Computed values

We ran PBEsol+D3 on the (112̄0) surface plane of rhombohedral CsBrF₆ (space group R3̄m, no. 166) (thickness t = 11.5 Å) and found that its electron affinity χ is 4.32 eV.